Simulation summary

formula	symmetry	functional	energy of formation [eV/atom]	experiment
Cu₂LaKSb₂S₆	Pmn2₁	r2SCAN+rVV10	-0.94	-
Zn₂SrN₂	Pnma	HSE06	-0.24	-
CaMgCd2S4	Pc	HSE06	-1.29	-
Be₂CdMg₂Te₅	C2	r2SCAN+rVV10	-0.67	-
Sc₄LaSr₂Sb₄S₃	I4/mmm	r2SCAN	-1.65	-
Sc2Ta2W3Re2	I4/mmm	r2SCAN+rVV10	-0.18	-
SnZn₈Mg₆₃N₄₈	P1	r2SCAN	-0.76	-
Ir₂Fe₅Mn	P4/mmm	r2SCAN	-0.16	-
OsPrSi	I4₁md	r2SCAN	-0.48	-
CuSiO₃	P2/m	r2SCAN+U	-2.15	-
BeB₂O₄	I4̄	r2SCANh	-2.67	-
Co₂Lu₂I	P6₃/mmc	r2SCAN	-0.55	-
Cu₁₀Pt₁₃Na₁₀Cs₂	C2/m	r2SCAN	-0.22	-
In₄Hf₈N₅	P3̄m1	r2SCAN	-1.25	-
Au₅Pt₉GeB₂	P31m	LDA	-0.11	-
Ba2SrUO6	P21/c	HSE06	-3.22	Ba2SrUO6 (perovskite type): formation enthalpy = -3257.3 kJ/mol (298.15 K, solution calorimetry)